Simulation summary

compound	case	method	remark	result
non-crystalline Al₂O₃ carrying 7.2 OH per nm² of surface	O atom (bonded to Mo) of intact adsorbed MoOCl4, surface coverage 0.90 nm⁻²	PBEsol ΔSCF on r2SCAN+rVV10 geometries	not checked against measurements; one small patch, and a learned potential made the glass; the surface is metastable, as it has a lower form; less sure, as electrons probably drifted into a level that the hole pulls down	core-level O 1s binding-energy shift (relative to O bonded to Mo in gaseous MoOCl4) -2.20 eV
bare, unpassivated (100) MgO	O atom (in CHO2; bonded to C, and to Mg of the surface; accepting an H bond from O; one of 2 alike) of reacted HCOOH (split into CHO2 (on Mg) and H (on O)), surface coverage 0.71 nm⁻²	r2SCAN ΔSCF on r2SCAN+rVV10 geometries	not checked against measurements; other products may be lower	core-level O 1s binding-energy shift (relative to O bonded to C in gaseous HCOOH) -2.54 eV; initial-state part of the O 1s shift (relative to O bonded to C in gaseous HCOOH) -1.07 eV; final-state (screening) part of the O 1s shift (relative to O bonded to C in gaseous HCOOH) -1.47 eV
bare, unpassivated (100) TiN	O atom (bonded to C, and to Ti of the surface) of intact adsorbed acetic acid, surface coverage 0.86 nm⁻²	r2SCAN ΔSCF on r2SCAN+rVV10 geometries	not checked against measurements	core-level O 1s binding-energy shift (relative to O bonded to C in gaseous AcOH, after adding the adsorbate-free surface's work function) -2.75 eV; initial-state part of the O 1s shift (relative to O bonded to C in gaseous AcOH, after adding the adsorbate-free surface's work function) 0.60 eV; final-state (screening) part of the O 1s shift (relative to O bonded to C in gaseous AcOH, after adding the adsorbate-free surface's work function) -3.35 eV
α-cristobalite SiO₂(101) surface with 4.9 single silanol groups per nm²	O atom (in C6H17HfN2O2; bonded to H, O and Hf; donating an H bond to O) of the adsorbed product of the step O-Hf(NEtMe)3* + H2O2 → O-Hf(NEtMe)2(OOH)* + HNEtMe (earlier: Hf(NEtMe)4 binds at O-H and loses NEtMe as HNEtMe), surface coverage 0.61 nm⁻²	r2SCAN ΔSCF on r2SCAN+rVV10 geometries	not checked against measurements; the product may have lower forms; less sure, as electrons probably drifted into a level that the hole pulls down	core-level O 1s binding-energy shift (relative to O bonded to H and O in gaseous H2O2) -1.90 eV; final-state (screening) part of the O 1s shift (relative to O bonded to H and O in gaseous H2O2) -2.40 eV
amorphous In₃GaZn₂O₈ with an amorphous Al₂O₃ overlayer	O atom (bonded to 1 Ga at 1.81 Å, 1 Zn at 1.87 Å and 1 In at 2.15 Å; 4.9 Å from the defect's centre; 1.8 Å into the amorphous In3GaZn2O8 from the interface) at an O vacancy (charge 0; 0.1 Å into the amorphous In3GaZn2O8 from the interface) in a stack	HSE06 ΔSCF	atoms' shifts narrowly missed their lab check; one small model of the interface; not converged with the cell's size	core-level O 1s binding-energy shift (relative to the same atom without the defect) -0.27 eV
amorphous InGaZn₄O₇ with an amorphous Al₂O₃ overlayer	O atom (bonded to 2 Al at 1.79 to 1.83 Å and 1 Zn at 2.11 Å; 4.1 Å from the defect's centre; 0.6 Å into the amorphous Al2O3 from the interface) at an O vacancy with 2 N in place of 2 O beside it (charge +2; 1.2 Å into the amorphous Al2O3 from the interface) in a stack	HSE06 ΔSCF	atoms' shifts narrowly missed their lab check; one small model of the interface; includes a wider rearrangement of the stack	core-level O 1s binding-energy shift (relative to the same atom without the defect) 1.67 eV
W(001)/o-Hf₀.₅Zr₀.₅O₂/W(001) heterostructure with excess O at an areal density of 6.0 nm⁻²	O atom (bonded to 2 Hf at 2.13 to 2.18 Å and 2 Zr at 2.25 to 2.30 Å; 4.1 Å into the orthorhombic Hf0.5Zr0.5O2 from the electrode's outer plane that the polarization points towards) in a stack	PBEsol ΔSCF on r2SCAN geometries	atoms' shifts narrowly missed their lab check; one small model of the interface; the stack has a lower, rebuilt form; the shift's zero is unsure by a few tenths of an eV	core-level O 1s binding-energy shift (relative to the mean line 3 to 5.5 Å from the metal in the orthorhombic Hf0.5Zr0.5O2) -0.02 eV; initial-state part of the O 1s shift (relative to the mean line 3 to 5.5 Å from the metal in the orthorhombic Hf0.5Zr0.5O2) 0.04 eV; final-state (screening) part of the O 1s shift (relative to the mean line 3 to 5.5 Å from the metal in the orthorhombic Hf0.5Zr0.5O2) -0.06 eV
a-In-Ga-O (cation ratio In:Ga = 1:2)	O atom (neighbours Ga at 1.80 Å (which has 4 O), Ga at 1.87 Å (5 O), In at 2.19 Å (6 O); 2.49 Å from the defect) at an O vacancy (charge +2; the missing O was bonded to 2 In and 2 Ga; nearest metals In at 2.1 Å, Ga at 2.4 Å, Ga at 2.5 Å, In at 2.5 Å and Ga at 3.6 Å)	r2SCAN ΔSCF	not checked against measurements; a learned potential made the glass; without the cell's charged background, about 0.2 eV higher per unit of positive charge	core-level O 1s binding-energy shift (relative to its element's mean in the defect-free film) 0.25 eV